Calculated properties

At the rev-vdW-DF2 level, a 6-atom Re cluster on β-Si3N4(10-10) with 4.5 NH2 and 4.5 NH per nm² (lowest form found, unreacted with the surface) (remark: the same calculation in r2SCAN+rVV10 missed its lab check; may include a change of the surface itself; rests on an intact structure that is metastable against reacting with the surface) shows a dissociation energy for loss of one atom as an isolated adatom of 7.13 eV, a splitting energy into 4-atom + 2-atom adsorbed clusters of 7.26 eV and a splitting energy into 3-atom + 3-atom adsorbed clusters of 8.56 eV.
At the r2SCAN+rVV10 level, a 5-atom Fe cluster on bare GaN(10-10) (lowest form found, unreacted with the surface) (remark: this method missed its lab check; the intact adatom is only metastable; rests on an intact structure that is metastable against reacting with the surface) shows a dissociation energy for loss of one atom as an isolated adatom of 1.22 eV.
According to rev-vdW-DF2, a cluster of 5 Re atoms on Si(111) with each top Si atom bonded to one CH₃ (most favorable adsorption geometry found, cluster unreacted with the surface) (remark: the same calculation in r2SCAN+rVV10 missed its lab check; may include a change of the surface itself; rests on an intact structure that is metastable against reacting with the surface) has a dissociation energy for loss of one atom as an isolated adatom of 4.97 eV.